DFT results

Within transition-state theory on r²SCAN+rVV10, the reaction HfCp(NMe2)3 → Hf(C5H5)(NMe2)2* + NMe2* (HfCp(NMe2)3 = (cyclopentadienyl)tris(dimethylamido)hafnium) at a full inhibitor layer of ethanethiol (bound by EtSH → C2H5S* + ½ H2; 6.1 per nm²) on bare W(110) (1.48 nm² cell, gas at 10 Pa) (remark: not checked against measurements; from a constrained structure, not a true saddle; with estimated vibrations) is found to have a common logarithm of the forward reaction rate coefficient (per second, from the adsorbed state) at 250 °C of -44.2.

The reaction Hf(NMe2)4 → HfC8H24N4(H)* (in which the surface's O-H bond parts, with what it took from the surface in brackets; Hf(NMe2)4 = tetrakis(dimethylamido)hafnium) at a full inhibitor layer of 1-octanethiol (bound by OctSH + OH* → C8H17S* + H2O; 4.2 per nm²) on a-HfO2 with an OH site density of 6.7 sites/nm² (1.19 nm² periodic slab, gas held at 10 Pa) was studied in transition-state theory on optB88-vdW//r²SCAN+rVV10 (remark: not checked against measurements; from a constrained structure, not a true saddle; one patch of a glass that a learned potential made; with estimated vibrations), where its common logarithm of the forward reaction rate coefficient (per second, from the adsorbed state) at 250 °C equals -29.2.

Within transition-state theory on HSE06-D3(BJ)//r²SCAN+rVV10, the reaction O-[C3H9Si]* + AlHMe2 → O-AlHMe* + [C3H9Si]Me (AlHMe2 = hydridodimethylaluminium) at a full inhibitor layer of (dimethylamino)trimethylsilane (bound by SiMe3(NMe2) + H* → SiC3H9* + C2H7N; 0.7 per nm²) on methylated a-SiO2 slab modeling SiOCH, bearing 2.8 Si-CH3 groups and 1.4 OH groups per nm² (1.45 nm² periodic slab, gas held at 10 Pa) (remark: not checked against measurements; one patch of a glass that a learned potential made; the slab may have a lower form; with estimated vibrations) is found to have a common logarithm of the forward reaction rate coefficient (per second, from the adsorbed state) at 250 °C of -2.1.

Within transition-state theory on optB88-vdW//r²SCAN+rVV10, the reaction Ru(EtCp)2 → Ru(EtCp)* + EtCp* (Ru(EtCp)2 = bis(ethylcyclopentadienyl)ruthenium) at a full inhibitor layer of butylphosphonic acid (bound by BuPO3H2 → PC4H10O3* + ½ H2; 5.4 per nm²), less one molecule per cell, on Cu (111), bare (1.48 nm² periodic slab, gas held at 10 Pa) (remark: not checked against measurements; a surface atom is drawn up, over an unknown barrier; from a constrained structure, not a true saddle; the inhibitors move aside, over an unknown barrier; the reference layer relaxed to a lower form; with estimated vibrations) is found to have a common logarithm of the forward reaction rate coefficient (per second, from the adsorbed state) at 250 °C of -19.5.

Within transition-state theory on rev-vdW-DF2//r²SCAN+rVV10, the reaction Hf(NMe2)4 → C8H23HfN4* + H* (by C-H scission; Hf(NMe2)4 = tetrakis(dimethylamido)hafnium) at a full inhibitor layer of butylsilane (bound by SiH3(nBu) → SiC4H10* + H2; 6.3 per nm²) on Ru (0001), bare (1.57 nm² periodic slab, gas held at 10 Pa) (remark: not checked against measurements; a surface atom is drawn up, over an unknown barrier; from a constrained structure, not a true saddle; the inhibitors move aside, over an unknown barrier; the reference layer relaxed to a lower form; with estimated vibrations) is found to have a common logarithm of the forward reaction rate coefficient (per second, from the adsorbed state) at 250 °C of -61.6.

The reaction [C2H3O2]* + RuCpEt(CO)2 → [C2H3O2]Ru(C5H5)Et(CO)* + CO (RuCpEt(CO)2 = dicarbonyl(cyclopentadienyl)(ethyl)ruthenium) at a full inhibitor layer of acetic acid (bound by AcOH → C2H3O2* + ½ H2; 5.6 per nm²), less one molecule per cell, on bare TiN(100) surface (1.78 nm² periodic slab, gas held at 10 Pa) was studied in transition-state theory on rev-vdW-DF2//r²SCAN+rVV10 (remark: not checked against measurements; from a constrained structure, not a true saddle; with estimated vibrations), where its common logarithm of the forward reaction rate coefficient (per second, from the adsorbed state) at 250 °C equals -22.5.